DFT results

interstitial O at the Σ3 (112)[1-10] symmetric tilt grain boundary in fluorite CoSi2, number of solute atoms per unit GB area = 0.96 nm⁻² by r2SCAN meta-GGA (remark: not checked against measurements) → segregation energy from the same sort of site in bulk CoSi2 (negative if bound) (most stable site) -1.28 eV
α-cristobalite SiO2(101) with 4.9 single silanols per nm², C atom (in CH4InO; bonded to 3 H and In) of the adsorbed product of the step O-InMe2* + H2O → O-InMe(OH)* + CH4 (earlier: InMe3 binds at O-H and loses Me as CH4), coverage 0.61 per nm² by r2SCAN on r2SCAN+rVV10 geometries (remark: the product may have lower forms) → Bader charge of C (ground state) -0.33 e, Bader charge of C (with the core hole, counting its charge) -1.18 e, adsorbate's gain of Bader electrons with the core hole (which overstates the charge transfer) 0.15
pristine iridium (111) substrate, C atom (bonded to 3 H and C; one of 4 alike) of intact adsorbed Si(OEt)4, adsorbate coverage of 0.98 per nm² by r2SCAN on r2SCAN+rVV10 geometries → Bader charge of C (ground state) -0.06 e, Bader charge of C (with the core hole, counting its charge) -1.14 e, adsorbate's gain of Bader electrons with the core hole (which overstates the charge transfer) 0.32, range of the initial-state C 1s shifts over the like atoms (highest less lowest) 0.22 eV
transformation of SiH(NH2)2(SiH3) plus H2O into SiH(OH)(NH2)2 plus SiH4 under aqueous conditions, 1 M undissociated species in pure water, implicit solvent only by ωB97M-V/SMD//B3LYP-D4 (remark: checked against only a few measurements) → Gibbs energy of reaction at 25 °C -126.0 kJ/mol, electronic energy of reaction -112.8 kJ/mol
C (space group Fd-3m), interstitial Cr, neutral by PBEsol (partly with r2SCAN force constants) + T-matrix and Boltzmann transport (remark: the same calculation in r2SCAN missed its lab check; from a small supercell, whose images affect the defect strongly; rough, as a distortion around the defect is nearly unstable) → lattice thermal conductivity at 300 K (1e17 defects/cm³) 2270 W/(m K), lattice thermal conductivity at 300 K (1e18 defects/cm³) 2000 W/(m K), lattice thermal conductivity at 300 K (1e19 defects/cm³) 1040 W/(m K), lattice thermal conductivity at 300 K (1e20 defects/cm³) 251 W/(m K)
gaseous LaMe2, name: dimethyllanthanum by ωB97M-V//ωB97X-D3(BJ) (remark: not checked against measurements) → vertical ionization energy 5.24 eV, adiabatic ionization energy 5.11 eV, vertical electron affinity 0.77 eV, adiabatic electron affinity 0.81 eV, anion vertical detachment energy 0.81 eV
InMe3 adsorbed on bare Ge(100), with buckled dimers (p(2×2)), coverage 0.78 per nm², reacted: split into InC2H6 (on Ge) and CH3 (on Ge), 1 In-C bond opened by r2SCAN+rVV10 → nonlocal dispersion term of the adsorption energy -0.38 eV
cubic AuAl2 (space group Fm-3m), CaF2 prototype, tensile axis ∥ [100], all other σ_ij = 0 by r2SCAN meta-GGA (remark: past the first instability in r2SCAN) → transverse strain (perpendicular to the load and to [010], at 17.5% tensile strain) -5.9 %, transverse strain (perpendicular to the load and to [010], at 20% tensile strain) -6.5 %, transverse strain (perpendicular to the load and to [010], at 22.5% tensile strain) -7.0 %, transverse strain (perpendicular to the load and to [010], at 25% tensile strain) -7.5 %, transverse strain (perpendicular to the load and to [010], at 27.5% tensile strain) -8.0 %, transverse strain (perpendicular to the load and to [010], at 30% tensile strain) -8.3 %
c-Ge (Fd-3m) at a substitutional As doping level of 6.8×10²⁰ cm⁻³ (atomic fraction 1.56%), periodic neutral impurities, r2SCAN lattice of the undoped host, spin-orbit coupling neglected, conduction band minimum taken at the L point by r2SCAN meta-GGA (remark: the same calculation in HSE06 missed its lab check) → rise of the absorption edge (undoped host with as many electrons in rigid bands) 0.504 eV, optical effective mass (undoped host with as many electrons in rigid bands) 0.167 m_e, unscreened plasma energy (undoped host with as many electrons in rigid bands) 2.37 eV
S substituting for Si at the (110) twin boundary in MnP-type NiSi, one solute atom per 0.68 nm² by DFT (PBEsol) (remark: not checked against measurements; the fracture surfaces are metastable) → Rice-Wang change in the work of separation per solute atom (negative if embrittling) (solute at its most stable site on either fracture surface) -2.13 eV
4-formula-unit SrTiO3 perovskite supercell with 1 Zr substituted for Ti, (001)-oriented film fully strained on SrRuO3, P4 symmetry, pseudocubic axes a ≤ b by r2SCAN+rVV10 (remark: not checked against measurements; functionals give different space groups; for one orientation of the dopants; the cell is polar, so this may be a frozen ferroelectric's response; omits the quantum motion that keeps real SrTiO3 non-polar; includes local shifts around the defects) → ionic polarization from formal charges 10.4 μC/cm²
wet-etch reaction in which liquid water breaks the Si-Si bond of silicon modeled as a SiH(OH)2-SiH3 cluster, direct mechanism in pure water, no adduct, 3 extra explicit H2O by ωB97M-V/SMD//B3LYP-D4 (remark: this method missed its lab check) → Gibbs energy barrier at 25 °C (largest rise from the reactants or any minimum reached first) 93.9 kJ/mol, log10 of the Eyring rate per bond in s⁻¹ (25 °C, in pure water) -3.7